* (11-20)-oriented Mo3Co2NiSi3 surface (P3m1, no. 156), slab thickness = 7.6 Å: DFT-PBEsol work function 4.56 eV
* V3As2 (P4/m, no. 83), Ga(As) (8-fold site), 1-in-16 replacement: DFT-PBEsol density of states within about 0.4 eV of the Fermi level 0.818 states/eV per atom, spin polarisation near the Fermi level 8.24 %, net spin moment of the cell 4.099 μB, largest spin moment on one atom 0.792 μB
* Hf5Ga2C3 (C2/m, no. 12), neutral Vac(C) (site 1 of 2), 30-atom supercell: DFT (r2SCAN) mean outward shift of the defect site's first shell of neighbours 0.071 Å, largest shift of a host atom 0.074 Å
* La3Pt4Cd4 (Immm, no. 71): DFT-PBEsol volume 22.4 Å³ per atom
* ZrV4Ru5 (P4/mmm, no. 123), neutral H(i), 40-atom supercell: DFT-PBEsol density of states within about 0.4 eV of the Fermi level 1.091 states/eV per atom
* La6Ir2PtNi (R3, no. 146), Au(Pt), 1-in-4 replacement: r2SCAN+SOC (remark: doubtful: it includes the strain energy of another functional's geometry) substitution energy 0.82 eV
* BaSrAg2Te2F2 (P4mm), Cl substituting for F, 1 in 8: DFT (LDA) (remark: doubtful: it includes the strain energy of another functional's geometry) substitution energy 2.82 eV
* (10-10)-oriented AuInBi surface (P63mc, no. 186), slab thickness = 7.8 Å: r2SCAN+SOC theoretical band gap 0.00 eV